Relaxed structures from a DFT study of interstitial C near the interface of SiO2 on the polar faces of 4H-SiC (model 3)

They can include metastable forms and reference structures, such as a clean host or a free molecule. Learned potentials proposed many of the starting structures, and made any amorphous part.

A periodic cell (C92H8O62Si119), relaxed in r2SCAN:
281
Lattice="11.0972 0 0 -0.4268 11.089 0 -0.2774 0.1456 26.3739" pbc="T T T"
C 4.131 4.521 0.617
C 3.322 7.52 0.581
C 0.105 0.179 0.741
C 8.065 0.84 0.671
C 5.053 1.572 0.727
C 10.156 3.07 0.738
C 7.152 3.806 0.699
C 1.175 5.266 0.742
C 5.54 9.702 0.691
C 2.007 2.252 0.772
C 9.303 5.998 0.814
C 6.288 6.713 0.768
C 0.415 8.193 0.773
C 8.37 8.9 0.833
C 2.449 10.46 0.846
Si 10.309 9.544 1.217
Si 9.805 1.327 1.279
Si 6.761 2.068 1.329
Si 3.745 2.796 1.266
Si 0.755 3.548 1.346
Si 8.869 4.278 1.349
Si 5.842 5 1.321
Si 2.887 5.778 1.266
Si 5.037 7.983 1.302
Si 4.217 10.934 1.308
Si -0.086 6.497 1.366
Si 7.973 7.164 1.383
Si 2.082 8.695 1.373
Si 7.206 10.239 1.383
Si 1.672 0.612 1.631
C 9.752 1.311 3.2
C 6.748 2.052 3.214
C 3.743 2.792 3.187
C 0.767 3.534 3.237
C 8.871 4.261 3.235
C 5.871 5.005 3.209
C 2.903 5.763 3.18
C -0.08 6.489 3.247
C 5.028 7.975 3.2
C 10.186 9.453 3.184
C 7.183 10.198 3.245
C 4.189 10.922 3.215
C 8.018 7.22 3.253
C 2.068 8.698 3.256
C 1.637 0.578 3.416
Si 5.454 3.282 3.838
Si 2.478 4.034 3.838
Si 4.6 6.247 3.838
Si 9.74 7.732 3.847
Si 8.909 10.675 3.847
Si 6.322 0.328 3.861
Si 3.364 1.077 3.902
Si 0.332 1.825 3.91
Si 8.46 2.534 3.85
Si 10.583 4.768 3.868
Si 7.588 5.49 3.862
Si 1.628 6.976 3.867
Si 6.74 8.46 3.853
Si 3.763 9.2 3.869
Si 0.773 9.911 3.91
C 8.456 2.531 5.746
C 5.461 3.277 5.734
C 2.48 4.024 5.741
C 4.605 6.24 5.735
C 6.738 8.452 5.745
C 8.893 10.666 5.75
C 6.32 0.317 5.751
C 3.348 1.067 5.784
C 0.339 1.812 5.788
C 10.589 4.764 5.76
C 7.593 5.492 5.75
C 1.629 6.974 5.761
C 9.737 7.724 5.751
C 3.758 9.197 5.762
C 0.772 9.921 5.796
Si 1.626 0.571 6.404
Si 9.733 1.301 6.386
Si 6.743 2.042 6.363
Si 3.758 2.795 6.381
Si 0.775 3.537 6.391
Si 8.882 4.262 6.368
Si 5.881 5.004 6.362
Si 2.904 5.745 6.38
Si -0.08 6.492 6.384
Si 8.028 7.223 6.366
Si 5.032 7.959 6.377
Si 2.054 8.693 6.405
Si 10.161 9.436 6.406
Si 7.18 10.17 6.371
Si 4.19 10.915 6.393
C 6.738 2.033 8.243
C 8.889 4.262 8.247
C 5.878 5 8.245
C 1.621 0.568 8.3
C 9.734 1.293 8.263
C 3.75 2.788 8.261
C 0.778 3.528 8.28
C 2.898 5.741 8.27
C -0.075 6.494 8.277
C 8.033 7.219 8.251
C 5.028 7.951 8.264
C 2.05 8.694 8.297
C 10.163 9.435 8.301
C 7.178 10.157 8.259
C 4.18 10.908 8.273
Si 7.173 3.766 8.846
Si -0.091 0.071 8.937
Si 8.027 0.796 8.872
Si 5.021 1.551 8.885
Si 2.056 2.296 8.927
Si 10.163 3.015 8.883
Si 4.167 4.505 8.896
Si 1.193 5.255 8.915
Si 9.317 5.994 8.884
Si 6.326 6.728 8.871
Si 3.321 7.457 8.923
Si 0.346 8.211 8.949
Si 8.462 8.931 8.923
Si 5.464 9.675 8.889
Si 2.474 10.417 8.924
C 8.019 0.78 10.746
C 7.176 3.762 10.708
C 6.333 6.726 10.747
C 5.009 1.544 10.77
C 2.059 2.299 10.837
C 10.163 3 10.763
C 4.158 4.5 10.788
C 1.184 5.251 10.813
C 9.333 5.992 10.769
C 3.311 7.446 10.831
C 8.472 8.916 10.837
C 5.46 9.665 10.771
C 2.47 10.417 10.82
C -0.098 0.075 10.851
C 0.351 8.219 10.873
Si 6.737 2.029 11.301
Si 8.895 4.256 11.318
Si 5.89 4.995 11.309
Si 9.683 1.301 11.441
Si 0.752 3.526 11.422
Si 8.04 7.168 11.437
Si 5.038 7.934 11.385
Si 7.171 10.147 11.396
Si 4.186 10.899 11.406
Si 1.622 0.569 11.453
Si 3.775 2.789 11.479
Si 2.877 5.714 11.47
Si -0.075 6.487 11.472
Si 2.064 8.708 11.502
Si 10.165 9.447 11.524
C 6.729 2.001 13.113
C 8.919 4.263 13.139
C 5.87 4.996 13.125
C 1.623 0.598 13.338
C 0.721 3.528 13.305
C 5.043 7.896 13.251
C 7.155 10.116 13.271
C 4.205 10.885 13.293
C 9.629 1.307 13.372
C 2.865 5.689 13.418
C -0.053 6.494 13.396
C 8.045 7.118 13.358
C 2.096 8.731 13.441
C 3.807 2.79 13.463
C 10.17 9.469 13.489
Si 6.337 0.334 13.791
Si 4.63 6.157 13.821
Si 6.755 8.353 13.84
Si 3.378 1.029 13.938
Si 0.256 1.804 13.86
Si 8.299 2.664 13.872
Si 5.662 3.312 13.903
Si 10.522 4.766 13.903
Si 7.55 5.278 13.884
Si 2.404 3.928 14.046
Si 1.659 7.007 14.044
Si 9.726 7.692 14.024
Si 3.872 9.158 13.983
Si 8.791 10.664 14.014
Si 0.822 10.002 14.083
C 7.182 3.742 15.114
O 6.451 0.524 15.413
O 4.785 5.991 15.425
O 0.119 1.877 15.475
O 10.207 4.815 15.536
H 9.703 7.656 15.507
O 6.73 8.215 15.463
O 3.446 0.833 15.562
O 4.248 9.089 15.62
O 8.465 10.655 15.649
O 2.075 3.654 15.685
O 1.773 7.212 15.683
O 1.026 10.25 15.732
H 7.187 3.733 16.198
Si 1.049 2.658 16.536
Si 5.575 8.66 16.507
Si 7.109 11.051 16.472
Si 2.417 0.165 16.618
Si 4.671 5.965 17.015
Si 10.514 4.873 17.124
Si 1.845 6.775 17.242
O 6.311 9.88 17.292
O 1.74 1.458 17.355
O 7.904 1.144 17.491
O 0.047 3.439 17.537
O 5.327 4.566 17.483
O 0.554 5.909 17.498
O 3.152 5.889 17.509
O 5.285 7.405 17.501
O 2.722 10.51 17.84
O 9.325 5.43 18.078
O 1.801 7.844 18.456
Si 7.561 1.653 18.962
O 6.941 3.147 18.952
Si 5.566 3.998 18.977
O 10.464 7.642 19.445
Si 9.575 6.265 19.477
Si 2.592 10.472 19.455
O 4.37 3.081 19.561
O 6.514 0.656 19.709
O 8.947 1.668 19.798
O 5.68 5.367 19.81
Si 0.873 8.194 19.755
O 3.863 9.553 19.917
O 1.159 9.797 19.878
O 8.089 6.658 19.957
O 3.052 0.861 20.13
O 10.352 5.249 20.486
Si 6.65 6.35 20.623
O 5.886 7.776 20.717
Si 3.807 2.147 20.769
Si 4.777 8.894 21.087
O 1.301 7.6 21.218
Si 6.26 0.594 21.321
Si 9.016 1.74 21.404
O 5.021 1.565 21.678
O 2.883 3.047 21.746
O 5.561 10.151 21.78
O 9.335 3.237 21.857
Si 10.299 4.523 21.927
O 6.956 5.404 21.936
O 10.165 0.801 22.021
O 7.595 1.209 22.008
O 2.77 5.695 22.107
O 3.756 8.152 22.08
Si 2.436 7.27 22.33
O 0.657 4.161 22.505
Si 2.271 4.249 22.638
O 9.537 5.482 22.979
O 7.854 7.402 22.997
Si 7.964 5.812 23.129
O 8.963 9.675 23.088
Si 9.578 11.122 23.424
O 2.058 7.594 23.912
Si 8.101 8.631 23.948
O -0.06 11.18 24.105
O 2.708 4.191 24.213
O 8.985 0.681 24.486
O 7.509 5.246 24.567
O 6.684 9.027 24.58
O 6.242 0.276 24.732
O 7.437 2.616 24.668
O 5.25 3.977 24.669
O 4.103 9.082 24.677
O 4.143 6.373 24.752
Si 3.928 4.791 25.118
Si 3.261 7.728 25.053
Si 7.598 1.096 25.188
Si 6.768 3.962 25.227
O 9.014 8.14 25.221
Si 5.431 9.84 25.212
Si 0.893 0.503 25.562
O 1.445 2.065 25.715
O 1.796 10.627 25.79
H 4.77 1.701 26.004
H 9.903 3.249 26.013
H 0.843 5.397 26.017
H 6.074 6.868 26.049
H 9.025 6.124 26.098
H 0.21 8.285 26.053
C 8.935 9.174 26.116

A periodic cell (C92H8O62Si119, charge +2), relaxed in r2SCAN:
281
Lattice="11.0972 0 0 -0.4268 11.089 0 -0.2774 0.1456 26.3739" pbc="T T T"
C 3.342 7.492 0.539
C 4.138 4.489 0.609
C 0.051 0.08 0.707
C 8.046 0.814 0.673
C 5.033 1.542 0.716
C 10.15 3.042 0.726
C 7.145 3.776 0.688
C 1.177 5.245 0.729
C 0.327 8.235 0.689
C 5.515 9.696 0.725
C 1.981 2.208 0.776
C 9.297 5.992 0.779
C 6.326 6.729 0.764
C 2.419 10.423 0.817
C 8.466 8.971 1.13
Si 9.781 1.297 1.277
Si 6.74 2.046 1.327
Si 3.734 2.766 1.272
Si 8.852 4.247 1.333
Si 5.856 4.989 1.312
Si 2.904 5.746 1.253
Si 5.044 7.969 1.315
Si 2.091 8.652 1.321
Si 4.194 10.915 1.311
Si 0.744 3.515 1.351
Si -0.105 6.412 1.376
Si 8.012 7.185 1.397
Si 10.213 9.507 1.395
Si 7.157 10.243 1.407
Si 1.634 0.559 1.619
C 9.743 1.29 3.195
C 6.736 2.035 3.208
C 3.732 2.772 3.183
C 0.759 3.516 3.232
C 8.865 4.248 3.217
C 5.867 4.989 3.197
C 2.9 5.744 3.163
C -0.087 6.486 3.231
C 5.023 7.955 3.201
C 2.045 8.668 3.21
C 4.169 10.904 3.21
C 8.02 7.213 3.276
C 10.171 9.438 3.276
C 7.178 10.181 3.281
C 1.621 0.553 3.401
Si 5.444 3.267 3.839
Si 2.472 4.016 3.84
Si 4.595 6.226 3.841
Si 6.295 0.324 3.872
Si 3.349 1.062 3.904
Si 0.322 1.807 3.916
Si 8.449 2.518 3.85
Si 10.573 4.742 3.869
Si 7.577 5.462 3.864
Si 1.632 6.953 3.866
Si 9.73 7.706 3.896
Si 6.726 8.444 3.879
Si 3.751 9.18 3.862
Si 0.789 9.898 3.934
Si 8.888 10.68 3.897
C 8.449 2.52 5.739
C 5.453 3.264 5.728
C 2.473 4.012 5.734
C 7.587 5.48 5.746
C 4.596 6.225 5.73
C 3.743 9.179 5.75
C 6.309 0.302 5.753
C 3.335 1.054 5.777
C 0.331 1.798 5.786
C 10.583 4.754 5.752
C 1.621 6.96 5.751
C 9.732 7.705 5.772
C 6.73 8.437 5.756
C 0.769 9.906 5.803
C 8.883 10.658 5.774
Si 1.619 0.563 6.417
Si 9.726 1.297 6.402
Si 6.735 2.033 6.369
Si 3.751 2.782 6.385
Si 0.771 3.524 6.396
Si 8.877 4.25 6.373
Si 5.871 4.99 6.367
Si 2.897 5.73 6.385
Si -0.082 6.475 6.4
Si 8.017 7.207 6.386
Si 5.019 7.943 6.385
Si 2.049 8.675 6.417
Si 10.156 9.424 6.428
Si 7.166 10.159 6.391
Si 4.175 10.9 6.397
C 6.732 2.023 8.241
C 8.884 4.253 8.245
C 5.873 4.991 8.242
C 1.613 0.557 8.302
C 9.728 1.286 8.268
C 3.743 2.777 8.258
C 0.771 3.519 8.277
C 2.892 5.731 8.267
C -0.079 6.482 8.28
C 8.026 7.209 8.258
C 5.019 7.941 8.263
C 2.043 8.682 8.298
C 10.157 9.425 8.309
C 7.169 10.147 8.267
C 4.172 10.896 8.27
Si 11 0.063 8.95
Si 8.02 0.788 8.883
Si 5.014 1.541 8.889
Si 2.051 2.288 8.933
Si 10.159 3.008 8.893
Si 7.167 3.757 8.851
Si 4.161 4.494 8.901
Si 1.19 5.244 8.924
Si 9.312 5.984 8.895
Si 6.318 6.718 8.88
Si 3.315 7.445 8.932
Si 8.455 8.921 8.937
Si 5.455 9.664 8.898
Si 2.467 10.407 8.932
Si 0.341 8.201 8.961
C 8.013 0.774 10.749
C 7.171 3.756 10.708
C 5.003 1.538 10.768
C 2.053 2.293 10.836
C 10.157 2.995 10.765
C 4.152 4.494 10.786
C 1.18 5.245 10.815
C 9.327 5.986 10.773
C 6.327 6.72 10.75
C 3.306 7.44 10.833
C 8.466 8.91 10.843
C 5.453 9.658 10.774
C 2.464 10.412 10.821
C -0.104 0.069 10.854
C 0.345 8.214 10.876
Si 6.73 2.024 11.307
Si 8.888 4.251 11.327
Si 5.883 4.989 11.316
Si 0.746 3.521 11.43
Si 8.032 7.163 11.449
Si 5.032 7.929 11.395
Si 7.163 10.143 11.407
Si 4.181 10.894 11.413
Si 1.615 0.565 11.461
Si 9.676 1.297 11.452
Si 3.769 2.784 11.485
Si 2.873 5.708 11.479
Si -0.08 6.482 11.482
Si 2.059 8.703 11.51
Si 10.159 9.442 11.536
C 6.725 1.999 13.115
C 8.916 4.26 13.145
C 5.866 4.992 13.127
C 1.618 0.596 13.34
C 0.718 3.525 13.307
C 5.039 7.894 13.256
C 7.151 10.113 13.277
C 4.202 10.885 13.295
C 9.624 1.304 13.376
C 2.863 5.685 13.42
C -0.056 6.491 13.399
C 8.04 7.114 13.366
C 2.092 8.729 13.44
C 3.803 2.788 13.458
C 10.166 9.465 13.494
Si 6.333 0.334 13.801
Si 4.628 6.154 13.829
Si 3.374 1.029 13.939
Si 0.252 1.803 13.869
Si 8.292 2.662 13.881
Si 5.656 3.31 13.908
Si 10.52 4.764 13.91
Si 7.544 5.274 13.893
Si 6.75 8.352 13.852
Si 1.658 7.005 14.046
Si 9.722 7.689 14.034
Si 3.867 9.159 13.988
Si 8.787 10.661 14.023
Si 2.401 3.925 14.051
Si 0.819 10 14.09
C 7.174 3.74 15.12
O 6.457 0.536 15.419
O 4.794 5.99 15.431
O 0.114 1.882 15.482
O 10.208 4.817 15.54
H 9.701 7.652 15.515
O 6.722 8.223 15.474
O 3.445 0.841 15.56
O 4.243 9.102 15.62
O 2.077 3.652 15.685
O 1.782 7.215 15.681
O 1.029 10.249 15.734
O 8.465 10.656 15.655
H 7.177 3.732 16.204
Si 1.051 2.659 16.543
Si 5.567 8.68 16.515
Si 7.112 11.06 16.482
Si 2.419 0.168 16.617
Si 4.671 5.985 17.021
Si 10.524 4.882 17.125
Si 1.855 6.779 17.239
O 6.306 9.897 17.301
O 1.739 1.456 17.358
O 7.921 1.152 17.502
O 0.06 3.453 17.544
O 5.361 4.62 17.526
O 0.551 5.935 17.501
O 3.15 5.874 17.501
O 5.261 7.431 17.511
O 2.737 10.517 17.832
O 9.337 5.441 18.084
O 1.842 7.855 18.451
Si 7.576 1.679 18.963
O 6.949 3.167 18.961
Si 5.594 4.041 19.011
Si 2.618 10.5 19.445
Si 9.627 6.281 19.467
O 10.513 7.659 19.455
O 4.385 3.141 19.594
O 6.549 0.675 19.731
Si 0.921 8.21 19.747
O 8.958 1.74 19.812
O 5.752 5.383 19.884
O 3.899 9.601 19.917
O 1.198 9.81 19.89
O 8.16 6.686 19.986
O 3.079 0.89 20.113
O 10.405 5.258 20.475
Si 6.704 6.436 20.618
O 5.982 7.88 20.647
Si 3.823 2.169 20.767
Si 4.835 8.942 21.057
O 1.365 7.609 21.215
Si 6.279 0.626 21.336
Si 9.003 1.827 21.41
O 5.038 1.596 21.687
O 2.867 3.027 21.757
O 5.584 10.186 21.812
O 9.294 3.323 21.904
Si 10.315 4.575 21.926
O 10.181 0.905 22.022
O 7.615 1.242 22.038
O 6.971 5.658 22.037
O 3.858 8.11 22.031
O 2.803 5.673 22.122
Si 2.525 7.259 22.28
O 0.653 4.179 22.534
Si 2.27 4.233 22.637
O 9.588 5.599 22.956
O 9.059 9.692 23.083
Si 8.019 5.866 23.222
Si 9.624 11.182 23.38
O 7.93 7.431 23.518
O 2.198 7.617 23.889
O -0.013 11.177 24.064
O 2.704 4.154 24.221
Si 8.392 8.753 24.186
O 9.051 0.613 24.54
O 7.588 5.123 24.579
O 4.444 8.884 24.636
O 6.297 0.201 24.694
O 7.469 2.546 24.667
O 5.263 3.879 24.664
O 4.226 6.276 24.743
H 0.415 7.875 24.924
Si 3.413 7.659 25.014
Si 3.95 4.709 25.105
O 7.141 9.194 25.101
Si 7.631 1.04 25.183
Si 6.782 3.883 25.214
O 9.624 8.53 25.317
Si 5.599 9.795 25.291
Si 0.892 0.469 25.54
O 1.419 2.024 25.723
C -0.264 8.248 25.695
O 1.795 10.584 25.762
H 4.752 1.67 25.992
H 9.902 3.215 26.001
H 0.844 5.353 26.005
H 6.11 6.865 26.045
H 8.994 6.109 26.061

A periodic cell (C92H8O62Si119, charge +1, net moment 1 μB), relaxed in r2SCAN:
281
Lattice="11.0972 0 0 -0.4268 11.089 0 -0.2774 0.1456 26.3739" pbc="T T T"
C 4.138 4.514 0.608
C 3.313 7.506 0.573
C 0.061 0.091 0.721
C 8.049 0.817 0.668
C 5.041 1.564 0.722
C 10.152 3.044 0.731
C 7.155 3.799 0.688
C 1.174 5.249 0.741
C 5.532 9.687 0.661
C 1.98 2.216 0.758
C 9.311 5.994 0.801
C 6.32 6.736 0.775
C 0.369 8.197 0.792
C 2.439 10.436 0.83
C 8.541 8.993 0.899
Si 9.791 1.299 1.279
Si 6.747 2.062 1.331
Si 3.732 2.782 1.26
Si 0.748 3.528 1.345
Si 8.869 4.258 1.343
Si 5.853 4.998 1.321
Si 2.889 5.762 1.265
Si 5.028 7.975 1.298
Si 4.204 10.926 1.3
Si -0.078 6.479 1.376
Si 8.004 7.148 1.433
Si 2.07 8.679 1.371
Si 10.312 9.502 1.406
Si 7.159 10.23 1.383
Si 1.654 0.575 1.617
C 9.751 1.296 3.197
C 6.747 2.043 3.209
C 3.738 2.782 3.179
C 0.766 3.52 3.233
C 8.874 4.253 3.227
C 5.875 4.997 3.204
C 2.905 5.751 3.176
C 5.03 7.967 3.194
C 7.187 10.183 3.237
C 4.187 10.909 3.205
C -0.078 6.478 3.252
C 8.032 7.214 3.276
C 2.065 8.685 3.256
C 10.195 9.445 3.27
C 1.632 0.561 3.404
Si 5.45 3.273 3.838
Si 2.477 4.023 3.841
Si 4.6 6.236 3.84
Si 6.318 0.32 3.862
Si 3.36 1.068 3.898
Si 0.332 1.813 3.914
Si 8.46 2.525 3.852
Si 10.586 4.753 3.875
Si 7.589 5.472 3.873
Si 1.633 6.963 3.877
Si 9.752 7.71 3.894
Si 6.736 8.45 3.867
Si 3.763 9.188 3.872
Si 0.793 9.904 3.949
Si 8.902 10.675 3.879
C 6.321 0.307 5.747
C 8.457 2.523 5.743
C 5.46 3.268 5.73
C 2.481 4.015 5.74
C 4.606 6.232 5.733
C 6.74 8.443 5.75
C 3.346 1.058 5.777
C 0.34 1.8 5.789
C 10.591 4.753 5.762
C 7.595 5.483 5.753
C 1.631 6.965 5.765
C 9.741 7.711 5.774
C 3.759 9.187 5.761
C 0.779 9.914 5.817
C 8.889 10.66 5.765
Si 1.629 0.566 6.418
Si 9.734 1.296 6.397
Si 6.743 2.034 6.366
Si 3.758 2.786 6.384
Si 0.777 3.526 6.399
Si 8.885 4.252 6.377
Si 5.881 4.995 6.368
Si 2.906 5.735 6.387
Si -0.074 6.478 6.402
Si 8.027 7.213 6.382
Si 5.032 7.949 6.385
Si 2.06 8.682 6.421
Si 10.164 9.428 6.425
Si 7.177 10.162 6.385
Si 4.189 10.907 6.396
C 6.739 2.026 8.243
C 5.88 4.993 8.246
C 1.623 0.562 8.307
C 9.736 1.287 8.268
C 3.751 2.78 8.261
C 0.779 3.52 8.282
C 8.891 4.254 8.25
C 2.9 5.733 8.273
C -0.072 6.485 8.285
C 8.033 7.212 8.259
C 5.029 7.943 8.267
C 2.053 8.685 8.305
C 10.164 9.429 8.31
C 7.177 10.15 8.265
C 4.181 10.901 8.273
Si -0.089 0.065 8.948
Si 8.028 0.79 8.88
Si 5.022 1.544 8.89
Si 2.058 2.29 8.936
Si 10.165 3.009 8.892
Si 7.174 3.759 8.852
Si 4.169 4.497 8.902
Si 1.196 5.246 8.924
Si 9.318 5.986 8.895
Si 6.326 6.72 8.88
Si 3.323 7.448 8.933
Si 8.462 8.924 8.934
Si 5.464 9.668 8.896
Si 2.476 10.411 8.933
Si 0.348 8.204 8.96
C 7.178 3.756 10.711
C 8.021 0.775 10.75
C 5.011 1.539 10.772
C 2.06 2.294 10.841
C 10.165 2.995 10.768
C 4.159 4.494 10.79
C 1.186 5.245 10.817
C 9.334 5.986 10.774
C 6.334 6.72 10.752
C 3.313 7.44 10.836
C 8.473 8.911 10.843
C 5.461 9.659 10.775
C 2.472 10.412 10.825
C -0.097 0.07 10.856
C 0.353 8.214 10.878
Si 6.738 2.024 11.307
Si 8.896 4.25 11.326
Si 5.891 4.989 11.316
Si 9.684 1.296 11.449
Si 0.754 3.52 11.43
Si 8.04 7.163 11.445
Si 5.04 7.929 11.393
Si 7.171 10.143 11.404
Si 4.188 10.894 11.413
Si 1.624 0.565 11.461
Si 3.777 2.784 11.486
Si 2.879 5.708 11.477
Si -0.073 6.481 11.479
Si 2.067 8.703 11.509
Si 10.166 9.442 11.533
C 6.731 1.998 13.118
C 8.921 4.259 13.145
C 5.871 4.992 13.13
C 1.624 0.595 13.343
C 0.723 3.524 13.31
C 5.045 7.894 13.256
C 7.157 10.112 13.277
C 4.207 10.883 13.299
C 9.63 1.303 13.377
C 2.867 5.685 13.421
C -0.052 6.49 13.399
C 8.046 7.114 13.364
C 2.098 8.728 13.445
C 3.808 2.787 13.465
C 10.173 9.464 13.494
Si 6.34 0.331 13.798
Si 4.632 6.155 13.824
Si 6.757 8.35 13.847
Si 3.38 1.028 13.942
Si 0.257 1.801 13.867
Si 8.3 2.66 13.879
Si 5.663 3.309 13.909
Si 10.525 4.763 13.909
Si 7.551 5.274 13.891
Si 1.66 7.003 14.047
Si 9.728 7.688 14.03
Si 3.874 9.155 13.989
Si 8.794 10.659 14.019
Si 2.405 3.924 14.052
Si 0.824 9.998 14.089
C 7.183 3.739 15.12
O 6.458 0.525 15.419
O 4.784 5.997 15.429
O 0.119 1.878 15.482
O 10.213 4.818 15.542
H 9.707 7.652 15.513
O 6.732 8.216 15.47
O 3.449 0.836 15.565
O 4.25 9.09 15.625
O 2.077 3.654 15.69
O 1.77 7.207 15.685
O 1.03 10.248 15.737
O 8.471 10.649 15.654
H 7.187 3.731 16.203
Si 1.051 2.659 16.542
Si 5.577 8.664 16.513
Si 7.117 11.048 16.476
Si 2.419 0.167 16.619
Si 4.668 5.974 17.017
Si 10.519 4.877 17.129
Si 1.845 6.779 17.245
O 6.314 9.883 17.3
O 1.741 1.457 17.361
O 7.922 1.141 17.496
O 0.051 3.443 17.544
O 5.327 4.577 17.487
O 0.553 5.918 17.515
O 3.151 5.894 17.516
O 5.284 7.411 17.509
O 2.732 10.515 17.84
O 9.327 5.436 18.083
O 1.806 7.858 18.453
O 6.935 3.152 18.948
Si 7.569 1.666 18.955
Si 5.565 4.008 18.976
O 10.461 7.678 19.433
Si 9.588 6.291 19.465
Si 2.597 10.484 19.451
O 4.368 3.099 19.57
O 6.535 0.661 19.714
Si 0.876 8.212 19.744
O 8.948 1.715 19.808
O 5.69 5.373 19.817
O 3.871 9.571 19.924
O 1.165 9.812 19.882
O 8.105 6.669 19.97
O 3.057 0.871 20.13
O 10.393 5.302 20.485
Si 6.658 6.363 20.615
O 5.906 7.795 20.727
Si 3.806 2.156 20.768
Si 4.783 8.906 21.085
O 1.301 7.612 21.211
Si 6.267 0.609 21.319
Si 8.986 1.852 21.405
O 5.025 1.574 21.678
O 2.873 3.042 21.752
O 9.242 3.368 21.837
O 5.576 10.162 21.788
Si 10.303 4.584 21.921
O 7.6 1.236 22.019
O 6.959 5.44 21.951
O 10.192 1.024 22.085
O 2.758 5.692 22.103
O 3.765 8.148 22.076
Si 2.437 7.27 22.312
O 0.64 4.158 22.514
Si 2.26 4.246 22.634
O 8.927 9.784 22.798
O 9.566 5.566 22.98
O 7.86 7.43 23.018
Si 7.982 5.833 23.127
Si 9.558 11.179 23.36
Si 8.042 8.814 23.698
O 2.058 7.582 23.904
O -0.11 11.111 24.099
O 2.716 4.186 24.21
O 6.666 9.175 24.429
O 8.921 0.508 24.508
O 7.538 5.251 24.564
O 6.167 0.344 24.748
O 7.507 2.617 24.669
O 5.274 3.97 24.658
O 4.09 9.076 24.66
O 4.16 6.369 24.751
Si 3.255 7.712 25.041
O 9.097 8.629 25.047
Si 3.944 4.782 25.104
Si 7.573 1.091 25.188
Si 6.794 3.958 25.213
Si 5.384 9.888 25.174
Si 0.869 0.441 25.549
O 1.399 2.01 25.707
O 1.781 10.582 25.772
H 4.759 1.701 26
H 9.904 3.225 26.007
H 0.842 5.384 26.016
C 8.287 8.621 26.031
H 9.031 6.122 26.081
H 6.108 6.873 26.056
H 0.127 8.349 26.071
